We ran G0W0@r2SCAN + r2SCAN relaxation energies on a substitutional Ta impurity at the Y site (Ta_Y) in trigonal YOF (remark: spin-orbit coupling matters here, and is left out; less sure for a partly filled d or f shell; the carriers may be the host's own; a charge may not be stable; the host's gap may be too narrow; not converged with the cell's size; not checked against measurements) and found that its (-2/-3) defect level above the top of the valence band is 6.95 eV. We ran r²SCAN on the 12 O atoms (those within 4 Å of the defect) at an O vacancy (charge 0; the missing O was bonded to 2 In and 1 Zn; nearest metals In at 1.6 Å, In at 1.7 Å, Zn at 2.2 Å, Ga at 3.2 Å and Zn at 3.3 Å) in a-InGaZnO4 (low density, 5.24 g/cc) (remark: not checked against measurements; a learned potential made the glass) and found that its average initial-state O 1s BE shift vs. the same atoms in the defect-free cell is 0.07 eV. When the reaction Si-O + NH3 → Si-NH2 + H-O of one molecule with one Si-O bond in amorphous silicon oxycarbide with 9% C and no H (modelled as Si42C10O64) (at one 1.68 Å bond picked for a low transition state and for a low product, with the attacked Si bonded to 3 O and 1 C, and the leaving O to 2 Si at an angle of 125° to the bond) is calculated with PBE0-D3(BJ) on r2SCAN+rVV10 geometries (remark: not checked against measurements; the glass is a bond-switching model), the reactant complex energy with respect to the isolated molecule and the empty glass is -0.88 eV. When V_O with added N near the a-HfO2/a-In3GaZn2O8 interface (6.4 Å into the amorphous In3GaZn2O8 from interface 1) is calculated with r²SCAN (remark: one site in one model; a lower structure may be missing; includes a wider rearrangement of the stack; not checked against measurements), the detachment energy of nitrogen as a free atom, with the charge state staying at +2 is 1.66 eV, the E_bind of N (isolated-atom reference, positive = stable against loss of the atom), EF at the amorphous In3GaZn2O8 VBM is 2.00 eV and the detachment energy of nitrogen as a free atom when the Fermi level lies at midgap of amorphous In3GaZn2O8 is 1.66 eV. We ran BEEF-vdW on rescaled rev-vdW-DF2 geometries on the Ru_Al defect in the topmost plane of the Al-terminated (100) surface of RuAl (remark: the same calculation in rev-vdW-DF2 missed its lab check on pure metals; magnetic, but relaxed without spin) and found that its formation energy of substitutional Ru on the Al site (referenced to the elemental solids) is 2.61 eV. When one impact of a neutral 50 eV Ar atom on clean Si(100)-p(2×2) with buckled dimers (incident along the normal, on a line that passes 1.79 Å from Si at the top and 0.84 Å from Si 1.4 Å below the top, slab at 0 K, depths below the host's highest atom, negative above it) is calculated with r2SCAN molecular dynamics (remark: one trajectory, not a mean), the kinetic energy (KE) of the bombarding particle after 0.8 fs is 49.99 eV, the kinetic energy (KE) of the bombarding particle after 5 fs is 49.89 eV, the kinetic energy (KE) of the bombarding particle after 9.2 fs is 49.42 eV, the kinetic energy (KE) of the bombarding particle after 13.4 fs is 48.00 eV, the kinetic energy (KE) of the bombarding particle after 17.8 fs is 44.81 eV and the kinetic energy (KE) of the bombarding particle after 22.3 fs is 39.32 eV. When the gas-phase reaction BH2OCH(CH2N(CH3)2)(CH3) → CH3CHCHN(CH3)CH3 + BH2OH is calculated with r2SCAN+rVV10//PBE0-D3(BJ) (remark: not checked against measurements), the molar enthalpy of reaction at 298 K is 89.2 kJ mol⁻¹. We ran ωB97M-V/SMD//B3LYP-D4 on the aqueous cleavage of the Si-O bond of Si(OH)3-OPO(OH)2 (a cluster model of phosphosilicate glass) by HF with H3O⁺ (3 further explicit waters, etchant at 1 mol/L, its parts already together, associative path) (remark: this method missed its lab check) and found that its ΔG of the reactant complex vs. separated reactants (25 °C) is 5.2 kJ mol⁻¹, its first transition-state Gibbs energy referenced to infinitely separated reactants (silicon–fluorine bond formation and 2 hydrogen transfers, 25 °C) is 31.8 kJ mol⁻¹, its relative Gibbs energy of intermediate 1 (adduct, 25 °C, separated reactants = 0) is -16.2 kJ mol⁻¹, its Gibbs free energy change from the isolated reactants to the second transition state (hydrogen transfer) at 25 °C is -1.8 kJ mol⁻¹, its relative free energy at 25 °C of the adduct formed as the second intermediate, with the sum of the isolated reactants set to zero is -12.1 kJ mol⁻¹ and its G_rel of the 3rd TS (Si-O bond-breaking step, T = 25 °C, zero at isolated reactants) is -4.1 kJ mol⁻¹. We ran LAK with a full core hole on r2SCAN geometries on a hydroxyl's O at interstitial H (charge +1) in non-crystalline In–Ga–Zn oxide with [In]:[Ga]:[Zn] = 10:1:1 (remark: such values missed their lab check; a learned potential made the glass; some sites aren't minima in HSE06; some sites include a lasting rearrangement of the glass) and found that its O K-edge XAS centroid (528–548 eV, 1 eV broadening, calibrated to the measured ZnO peak), averaged over the 4 sites bonded to 2 In and 1 Zn is 539.20 eV, its center of gravity of the O K-edge absorption from 528 to 548 eV (mean of the 7 sites coordinated to 3 In, 1 eV broadening, energy scale calibrated to the measured ZnO peak) is 539.23 eV, its O K-edge onset shift relative to the same atom without the defect, averaged over 15 sites is 2.16 eV, its O K-edge XANES onset shift vs. the same atom without the defect (min of 15 sites) is 1.19 eV, its change in onset energy of an atom's O K-edge absorption on introducing the defect, highest of 15 sites is 2.49 eV and its standard deviation (1σ) of the O K-edge absorption onset shift over 15 sites is 0.34 eV. When the Zr-Ag-Pb compound Zr5AgPb3 in P63/mcm, No. 193 (r2SCAN structure) is calculated with LAK, the Fermi velocity averaged over the Fermi surface is 2.85 ×10⁵ m/s. When initially clean Cu(110) after adsorption of 1.4 I atoms per nm² (0.72 nm² cell) is calculated with r2SCAN+rVV10, the mean Bader charge of added I bonded to 4 Cu is -0.34 e and the mean bonded I-Cu interatomic distance, added I attached to 4 Cu is 2.788 Å. We ran r2SCAN+rVV10 on H2 adsorbed on a-TiO2 slab with 4.1 OH per nm² following Mo(CO)6 → Mo(CO)5(ads) + CO(g) (1.46 nm² cell) (remark: one patch of a glass that a learned potential made) and found that its shortest distance from the molecule's H to the surface's Ti is 3.24 Å and its Bader net charge of the adsorbate is 0.00 e. When Al0.75Sc0.25N (wurtzite), Y content 8.33% of cation sites ((0001) film at +2% biaxial strain, one quasi-random Al32Sc12Y4N48 cell, uniform polarization reversal through the layered hexagonal structure) is calculated with GGA-PBEsol (remark: the same calculation in r2SCAN+rVV10 missed its lab check; real films switch at far lower fields), the Ec (intrinsic, max. path slope, forward) is 14.1 MV/cm and the Ec,int from the path's maximum slope, backward direction is 12.8 MV/cm. We ran RPBE ΔSCF on r2SCAN+rVV10 geometries on a surface Ru atom (bonded to 9 Ru, and to C and Ru of the adsorbate; 0.2 Å above the adsorbate-free surface's top heavy atom; one of 2 alike) beside reacted RuCpEt(CO)2 (split into C8H10ORu (on Ru) and CO (on Ru)) on bare Ru(0001) (coverage 0.99 per nm²) (remark: its lab check passed, but had no case like this; other products may be lower) and found that its Ru 3d5/2 core-level binding energy (CLBE, Fermi-level reference, aligned to one measured peak) is 279.74 eV and its binding energy offset of the ruthenium 3d5/2 photoemission peak from the substrate's own peak is -0.25 eV. We ran ωB97M-V//ωB97X-D3(BJ) on the gas-phase dissociation Sn(vinyl)3⁻ → Sn(vinyl)2 + C2H3⁻ (remark: not checked against measurements) and found that its E_diss at 0 K is 3.12 eV. When the [3-31] step on the (110) surface of WSi2 (tungsten silicide) (C11b structure, unreconstructed, one layer high, from the vicinal (4 3 -3) surface with terraces 7.9 Å wide, mean over the Si atoms with 8 neighbours within 3.13 Å) is calculated with GGA-PBEsol, the displacement Δz from the ideal bulk site along the outward normal of the vicinal surface is 0.01 Å and the average bond length change relative to bulk is -0.3 %. We ran r2SCAN-D4//PBE0-D3(BJ) on the gas-phase reaction SnCl3(O2CH) → SnCl3 + O2CH (remark: not checked against measurements) and found that its BDE at 298 K is 309.5 kJ mol⁻¹. When Al(N(CH3)2)2(ad) + CoCl2(ad) → Al(N(CH3)2)2Cl(ad) + CoCl(ad) on CoAl(110) (Al/Co-terminated) is calculated with optB88-vdW//rev-vdW-DF2 (remark: this method puts whole depositions too far uphill; the program warned about an electronic state), the reaction energy with each species adsorbed separately is -0.72 eV. When bis(cyclopentadienyl)dihydridomolybdenum adsorbed on a full inhibitor layer of acetylacetone (enol) (bound by Hacac + OH* → C5H7O2* + H2O; 3.6 per nm²), less one molecule per cell, on amorphous Al2O3 film surface with an areal OH density of 7.2/nm² (1.11 nm² cell) is calculated with transition-state theory on optB88-vdW//r2SCAN+rVV10 (remark: not checked against measurements; one patch of a glass that a learned potential made; the slab has a lower form; with estimated vibrations), the Ea(molecular desorption, 250 °C) in the Arrhenius rate law is 0.72 eV, the log10(k_des/s⁻¹) for molecular desorption at 150 °C is 8.5, the log10(k_des/s⁻¹) for molecular desorption at 250 °C is 10.1 and the log10(k_des/s⁻¹) for molecular desorption at 350 °C is 11.2. When gaseous OCHCHCO (10 Pa in 100 Pa of N2) is calculated with unimolecular rate theory on PBE0-D3(BJ) (remark: the same calculation in ωB97M-V missed its lab check on main-group rates; faster routes may be missing; the fastest channel needs a change of spin, so may be far slower; a species has a lower, rearranged form), the log10 of the upper-bound overall first-order rate of one-step unimolecular decomposition in s⁻¹ at 100 °C is -30.3, the log10 of the upper-bound overall first-order rate of one-step unimolecular decomposition in s⁻¹ at 200 °C is -20.5, the log10 of the upper-bound overall first-order rate of one-step unimolecular decomposition in s⁻¹ at 300 °C is -14.2, the log10 of the upper-bound overall first-order rate of one-step unimolecular decomposition in s⁻¹ at 400 °C is -9.9 and the lower bound on decomposition temperature T_dec, defined by a total one-step unimolecular rate of 0.01 s⁻¹ is 735 °C. When gaseous C6F14 (name: perfluorohexane) is calculated with PBE0-D3(BJ)//ωB97X-D3(BJ) (remark: not checked against measurements), the AEA (highly stretched anion) is 0.15 eV and the VDE at the anion's greatly elongated equilibrium geometry is 3.23 eV. We ran r2SCAN + Landauer transport on the asymmetric 35.4° grain boundary (1 -4 1)/(-11 -4 5) (Σ27) in L12 Al3Lu (remark: this method missed its lab check on pure metals' clean boundaries) and found that its specific resistance is 1.77 fΩ m², its electron reflection coefficient R (mean), (1 -4 1) side incidence is 50.4 %, its electron reflection coefficient R (mean), (-11 -4 5) side incidence is 49.7 % and its ballistic Landauer conductance per unit area is 0.2834 ×10¹⁵ S/m². When C2H6 adsorbed on amorphous SiO2 with 4.1 Si-CH3 per nm² (coverage 0.69 per nm², intact) is calculated with rev-vdW-DF2//r2SCAN+rVV10 (remark: not checked against measurements; one small patch, and a learned potential made the glass), the adsorption energy, defined as E(adsorbate/surface) − E(surface) − E(free adsorbate) is -0.31 eV. We ran DD-RSH-CAM on a substitutional Au impurity at the Ga site (Au_Ga) in CuAu-I Ga0.5Al0.5As (an ordered alloy) and found that its photoluminescence linewidth at 300 K for recombination of a conduction-band electron with the defect in charge state -1 is 0.21 eV.